Calculated properties

## ScPt5Al2 (001) surface (I4/mmm)
r2SCAN results
surface energy per unit area: 1.9 J/m^2

## Cr8Re (I4/mmm)
r2SCAN, from the optical spectrum results
Drude plasma energy ħω_p: 2.36 eV

## Mn2GaGe (011) surface (P21)
r2SCAN results
surface energy per unit area: 1.1 J/m^2

## ScPd4Al3 (R-3m)
r2SCAN results
ΔEf: -0.9 eV per atom

## Mn4FeGe (Cmmm)
r2SCAN results
cell volume per atom: 13 A^3/atom

## AgCd7 (10-12) surface (P-6m2)
PBEsol results
surface energy per unit area: 0.7 J/m^2

## CaCuP (P63/mmc)
G0W0 from r2SCAN results
G0W0 electron lifetime at 2 eV: 11.7 fs
inelastic mean free path of electrons at 2 eV from one-shot GW: 5.3 nm
inelastic mean free path of electrons at 5 eV from one-shot GW: 1.2 nm
G0W0 hole lifetime at 2 eV: 13.4 fs
inelastic mean free path (IMFP) of 2 eV holes from G₀W₀: 5.0 nm

## Fe3GaSi2 (30-31) surface (P6/mmm)
r2SCAN results
work function Φ: 4.5 eV

## Ca2Rh2Al (Immm)
r2SCAN results
bulk modulus B: 81 GPa

## Yb2V2O7 pyrochlore
r2SCAN results
net magnetization: 0.0 μB/atom
experiment: saturation moment per atom = 0.487 μB (pyrochlore, 4.2 K, fields up to 1.5 T)

## InSb3Te6 (P21/m)
AMSET (on HSE06's bands) results
μn (photodiode): 117.7 cm² V⁻¹ s⁻¹
hole mobility in the photodiode: 50.1 cm² V⁻¹ s⁻¹

## Pr2Zn7Al (P-4m2)
r2SCAN results
remark: 4f levels left out
theoretical VBM–CBM gap: 0.0 eV

## Hf2Ti3C4 (C2/m)
r2SCAN, from the optical spectrum results
Drude plasma energy ħω_p: 3.42 eV

## ordered InSb0.5P0.5 (I-42d)
r2SCAN results
lattice thermal conductivity along the most conductive direction at 300 K (BTE, r2SCAN): 14.10 W/(m·K)

## DyRh2Si2 (P4/nmm)
r2SCAN results
bulk modulus B: 171 GPa

## Cu2ZnSiTeS3 (Cm)
a photodiode's simulation (drift-diffusion, with HSE06's gap and AMSET on r2SCAN's bands) results
photodiode 3 dB bandwidth: 14.73 GHz
bandwidth-efficiency product (BEP): 8.18 GHz
photocurrent density at saturation: 3709.8 A/cm²

## GeMoO4 (C2/m), temperature: 300
r2SCAN results
remark: without scattering by electrons
lattice thermal conductivity along the most conductive direction at 300 K (BTE, r2SCAN): 35.12 W/(m·K)
isotopically pure average lattice thermal conductivity at 300 K (r2SCAN, BTE): 31.96 W/(m·K)
κph,a (300 K, r2SCAN BTE): 27.30 W/(m·K)
b-axis κl at T = 300 K obtained by solving the BTE with the r²SCAN functional: 35.12 W/(m·K)
lattice thermal conductivity κL in the c direction at 300 K from the phonon BTE with the r2SCAN functional: 29.38 W/(m·K)

## Y3Ge4 (Cmcm)
r2SCAN, for the best-conducting or the mean polarisation results
remark: above a zero of ε1 at 0.67 eV that is too damped to count
energy of the lowest-lying plasmon mode for the most conducting or the mean polarization: 15.50 eV

## Pr3Nd2N4 (P-3m1)
r2SCAN, from the optical spectrum results
Drude plasma energy ħω_p: 2.36 eV

## AgCd2InS4 (Cm)
r2SCAN+rVV10 results
rigidity modulus: 14 GPa
Young modulus: 40 GPa

## Ruddlesden–Popper Sr3Sn2O7 (Cmc21)
phonons at Γ and the response to a field (r2SCAN) results
static dielectric constant used in AMSET: 15.8
effective PO phonon energy ħω_PO: 55 meV

## rock-salt PbSe (Fm-3m)
HSE06+D3 results
theoretical Eg^dir: 0.57 eV
density ρ: 8.52 g/cc
E_compound − E_competing phases: -313 meV per atom
experiment: smallest direct gap = 0.29 eV (rocksalt, 300 K, direct), density = 8.15 g/cm³ (300 K)

## RbLiSe (P4/nmm)
r2SCAN+rVV10 results
ΔEf: -1.4 eV per atom

## Cu2CdGeTe4 (I-42m)
HSE06 results
net magnetization: 0.0 μB/atom